{"formula": "TiWN", "sg": "Imma", "xc": "PBEsol", "remark": "without LO-TO splitting", "highest phonon wavenumber at q = 0 (without LO–TO splitting) [cm^-1]": 648}
{"formula": "MoNb3S8", "sg": "R3m, no. 160", "case": "-3% biaxial strain in the (0001) plane", "xc": "rVV10", "remark": "without LO-TO splitting", "highest phonon wavenumber at q = 0 (without LO–TO splitting) [cm^-1]": 389}
{"formula": "Al2Nb", "sg": "Cmmm, no. 65", "xc": "HSE06", "remark": "without LO-TO splitting", "highest phonon wavenumber at q = 0 (without LO–TO splitting) [cm^-1]": 390}
{"formula": "Au2MgZn", "sg": "P4/mmm", "case": "on the lattice of Au2AgZn", "xc": "PBEsol", "remark": "without LO-TO splitting", "highest phonon wavenumber at q = 0 (without LO–TO splitting) [cm^-1]": 246}
{"formula": "As4B3In2Sb", "sg": "Cm, no. 8", "xc": "MACE-MPA-0 (machine-learned potential)", "remark": "without LO-TO splitting", "highest phonon wavenumber at q = 0 (without LO–TO splitting) [cm^-1]": 441}
{"formula": "CuORb", "sg": "I4/mmm, no. 139", "xc": "r²SCAN+D3(BJ)-ATM", "remark": "without LO-TO splitting", "highest phonon wavenumber at q = 0 (without LO–TO splitting) [cm^-1]": 612}
{"formula": "MoV4", "sg": "R-3m, no. 166", "case": "at 16 GPa", "xc": "r²SCAN", "remark": "without LO-TO splitting", "highest phonon wavenumber at q = 0 (without LO–TO splitting) [cm^-1]": 296}
{"formula": "AsGa3InP3", "sg": "R3m, no. 160", "case": "-1.5% biaxial strain in the (0001) plane", "xc": "HSE06", "remark": "without LO-TO splitting", "highest phonon wavenumber at q = 0 (without LO–TO splitting) [cm^-1]": 379}